{"formula": "RbKS", "sg": "Pnma, no. 62", "case": "vacancy on the potassium sublattice", "xc": "r2SCAN+rVV10 with HSE06 band edges", "remark": "further charges may be stable", "number of unpaired electrons (q = 0)": 1, "number of unpaired electrons (q = -1)": 0.00}
{"formula": "Cd5TeS4", "sg": "I-4m2, no. 119", "case": "tellurium on the cadmium site, site 2a at 0 0 0", "xc": "r2SCAN+rVV10 with HSE06 band edges", "remark": "further charges may be stable", "number of unpaired electrons (q = +1)": 1, "number of unpaired electrons (q = 0)": 0.00, "number of unpaired electrons (q = -1)": 1}
{"formula": "MgZnSe2", "sg": "Pmn21", "case": "Li on Zn's site", "xc": "r2SCAN+rVV10 with HSE06 band edges", "remark": "further charges may be stable", "number of unpaired electrons (q = 0)": 1, "number of unpaired electrons (q = -1)": 0.00}
{"formula": "Li2W2O7", "sg": "P-1, no. 2", "case": "interstitial oxygen", "xc": "r2SCAN with HSE06 band edges", "number of unpaired electrons (q = +2)": 2, "number of unpaired electrons (q = +1)": 1, "number of unpaired electrons (q = 0)": 0.00, "number of unpaired electrons (q = -2)": 0.00}
{"formula": "PtOF2", "sg": "Pca21, no. 29", "case": "sulfur replacing fluorine, site 4a at 0.16 0.73 0.17", "xc": "r2SCAN+rVV10 with HSE06 band edges", "number of unpaired electrons (q = +1)": 0.00, "number of unpaired electrons (q = 0)": 1}
{"formula": "lithiowodginite (LiTa3O8)", "case": "magnesium replacing lithium", "xc": "r2SCAN with HSE06 band edges", "remark": "further charges may be stable", "number of unpaired electrons (q = +1)": 0.00, "number of unpaired electrons (q = 0)": 1}
{"formula": "chalcopyrite AgAlS2", "sg": "I-42d, no. 122", "case": "interstitial sulfur", "xc": "r2SCAN with HSE06 band edges", "number of unpaired electrons (q = +2)": 0.00, "number of unpaired electrons (q = +1)": 1, "number of unpaired electrons (q = 0)": 0.00, "number of unpaired electrons (q = -2)": 0.00}
{"formula": "C20H4F10O6", "sg": "P21/c, no. 14", "case": "vacancy on the hydrogen sublattice, site 4e at 0.15 0.67 0.42", "xc": "r2SCAN+rVV10 with HSE06 band edges", "number of unpaired electrons (q = +1)": 0.00, "number of unpaired electrons (q = 0)": 1, "number of unpaired electrons (q = -1)": 0.00}
{"formula": "Ba2HfO4", "sg": "I4/mmm, no. 139", "case": "vacancy on the oxygen sublattice, site 4e at 0 0 0.16", "xc": "r2SCAN with HSE06 band edges", "remark": "further charges may be stable", "number of unpaired electrons (q = +2)": 0.00, "number of unpaired electrons (q = +1)": 1, "number of unpaired electrons (q = 0)": 0.00}
{"formula": "NaCuZrS3", "sg": "Cmcm", "case": "Nb on Zr's site", "xc": "r2SCAN with HSE06 band edges", "number of unpaired electrons (q = +1)": 0.00, "number of unpaired electrons (q = 0)": 1, "number of unpaired electrons (q = -1)": 2}
{"formula": "15R-SiC", "sg": "R3m, no. 160", "case": "vacancy on the carbon sublattice, site 3a at 0 0 0.32", "xc": "r2SCAN with HSE06 band edges", "number of unpaired electrons (q = +2)": 0.00, "number of unpaired electrons (q = +1)": 1, "number of unpaired electrons (q = 0)": 0.00, "number of unpaired electrons (q = -1)": 1}
{"formula": "alpha-Zn2V2O7", "sg": "C2/c, no. 15", "case": "fluorine replacing oxygen, site 8f at 0.22 0.42 0.11", "xc": "r2SCAN with HSE06 band edges", "number of unpaired electrons (q = +1)": 0.00, "number of unpaired electrons (q = 0)": 1}
{"formula": "Sr6SeS5", "sg": "C2/m, no. 12", "case": "fluorine replacing selenium", "xc": "r2SCAN+rVV10 with HSE06 band edges", "number of unpaired electrons (q = +1)": 0.00, "number of unpaired electrons (q = 0)": 1}
{"formula": "Na4CdU3N8", "sg": "R-3m, no. 166", "case": "carbon replacing nitrogen, site 6c at 0 0 0.23", "xc": "r2SCAN with HSE06 band edges", "remark": "further charges may be stable", "number of unpaired electrons (q = +3)": 2, "number of unpaired electrons (q = -1)": 0.00}
{"formula": "InAsS4", "sg": "I-4, no. 82", "case": "chromium replacing indium", "xc": "r2SCAN+rVV10 with HSE06 band edges", "remark": "further charges may be stable", "number of unpaired electrons (q = +2)": 1, "number of unpaired electrons (q = +1)": 2, "number of unpaired electrons (q = 0)": 3, "number of unpaired electrons (q = -1)": 4, "number of unpaired electrons (q = -3)": 0.00}
{"formula": "Sr3ZnPtO6", "sg": "R-3c, no. 167", "case": "vacancy on the oxygen sublattice", "xc": "r2SCAN with HSE06 band edges", "remark": "further charges may be stable", "number of unpaired electrons (q = +2)": 0.00, "number of unpaired electrons (q = +1)": 1, "number of unpaired electrons (q = 0)": 0.00}
{"formula": "pre-perovskite PbTiO3", "case": "vacancy on the titanium sublattice", "xc": "r2SCAN with HSE06 band edges", "number of unpaired electrons (q = +2)": 0.00, "number of unpaired electrons (q = 0)": 2, "number of unpaired electrons (q = -2)": 0.00, "number of unpaired electrons (q = -4)": 0.00}
{"formula": "ZnRh2Se4", "sg": "Fd-3m, no. 227", "case": "nitrogen replacing selenium", "xc": "r2SCAN with HSE06 band edges", "number of unpaired electrons (q = +1)": 0.00, "number of unpaired electrons (q = 0)": 1, "number of unpaired electrons (q = -1)": 0.00}
{"formula": "Sr2TiO(PO4)2", "sg": "Cc, no. 9", "case": "vacancy on the oxygen sublattice, site 4a at 0.0 0.21 0.0", "xc": "r2SCAN with HSE06 band edges", "remark": "further charges may be stable", "number of unpaired electrons (q = +2)": 0.00, "number of unpaired electrons (q = +1)": 1}
{"formula": "BaTe2", "sg": "I4/mcm, no. 140", "case": "vacancy on the tellurium sublattice", "xc": "r2SCAN+rVV10 with HSE06 band edges", "number of unpaired electrons (q = 0)": 0.00, "number of unpaired electrons (q = -1)": 1}
{"formula": "O1-NiO2", "sg": "P-3m1", "case": "Cl on O's site", "xc": "r2SCAN+rVV10 with HSE06 band edges", "number of unpaired electrons (q = +1)": 0.00, "number of unpaired electrons (q = 0)": 1, "number of unpaired electrons (q = -1)": 2}
{"formula": "beta-HfMo2O8", "sg": "C2/c", "case": "Nb on Hf's site", "xc": "r2SCAN with HSE06 band edges", "remark": "further charges may be stable", "number of unpaired electrons (q = +1)": 0.00, "number of unpaired electrons (q = 0)": 1}
{"formula": "V2O5", "sg": "Cc, no. 9", "case": "nitrogen replacing oxygen, site 4a at 0.33 0.5 0.32", "xc": "r2SCAN with HSE06 band edges", "remark": "further charges may be stable", "number of unpaired electrons (q = +3)": 0.00, "number of unpaired electrons (q = +2)": 1, "number of unpaired electrons (q = +1)": 0.00, "number of unpaired electrons (q = -1)": 0.00}
{"formula": "CoSb2-type RhP2", "case": "oxygen replacing phosphorus, site 4e at 0.34 0.62 0.13", "xc": "r2SCAN with HSE06 band edges", "remark": "further charges may be stable", "number of unpaired electrons (q = +1)": 0.00, "number of unpaired electrons (q = 0)": 1}